Simulation summary

## gaseous MoO2Cl(OiPr), name: chloro(isopropoxo)dioxomolybdenum
ωB97X-D3(BJ) results
zero-point energy: 2.926 eV

## CF2 adsorbed on Ge(100)-(2×1), with one OH and one H on each dimer, and every OH on the same side of the row, coverage 0.78 per nm², intact
RPBE-D3//r2SCAN+rVV10 results
remark: not checked against measurements; at best metastable, as a reacted form is lower in r2SCAN+rVV10
adsorption energy (negative if bound): -0.29 eV

## Sc3Ni2Si3 [Cmcm, No. 63], relaxed using the r2SCAN functional, a the shortest axis and c the longest
r²SCAN results
product ρλ of resistivity and mean free path (constant mean free path, along a): 23.1 ×10⁻¹⁶ Ω m²
product ρλ of resistivity and mean free path (constant mean free path, along b): 24.3 ×10⁻¹⁶ Ω m²
product ρλ of resistivity and mean free path (constant mean free path, along c): 42.0 ×10⁻¹⁶ Ω m²
product ρλ of resistivity and mean free path (constant mean free path, from the conductivity's mean over directions): 27.7 ×10⁻¹⁶ Ω m²

## cyclo[CH2CH2CH2CH2CH2CH2] adsorbed on Ru(10-15)
detailed balance with unit sticking on optB88-vdW//rev-vdW-DF2 results
remark: the same calculation in rev-vdW-DF2 missed its lab check on binding energies
log10 of the desorption rate constant in s⁻¹ (200 °C): 6.2
log10 of the desorption rate constant in s⁻¹ (300 °C): 7.8
log10 of the desorption rate constant in s⁻¹ (400 °C): 8.9

## Ti(CH3) adsorbed on the Si-terminated TiSi(210) surface (b < c < a)
rev-vdW-DF2 results
shortest bond from adsorbate Ti to surface Si: 2.38 Å
shortest bond from adsorbate Ti to surface Ti: 2.88 Å
shortest bond from adsorbate C to surface Ti: 2.41 Å
Ti-C bond length within the adsorbate: 2.10 Å
longest C-H bond length within the adsorbate: 1.12 Å

## reaction MoO(PhMe)* → Mo(PhMe)* + O* on Mo(110)
RPBE//rev-vdW-DF2 results
remark: the saddle has no imaginary mode on a rigid slab
activation barrier from the adsorbed reactant: 0.62 eV

## gas-phase reaction MoBr3 → MoBr2 + Br
optB88-vdW//PBE0-D3(BJ) results
remark: not checked against measurements
reaction enthalpy at 298 K: 344.6 kJ/mol

## amorphous InGaZnO4 of low density (5.53 g/cm³), O atom (bonded to 2 In and 1 Ga; 2.97 Å from the defect) at an O vacancy holding one H (charge +1; as H on metal; the missing O was bonded to 2 In and 1 Ga; nearest metals In at 2.1 Å, In at 2.2 Å, Ga at 2.9 Å, Zn at 3.8 Å and Zn at 4.1 Å)
HSE06 on r2SCAN geometries results
remark: such values missed their lab check; a learned potential made the glass
quadrupole coupling C_Q of ¹⁷O: 5.23 MHz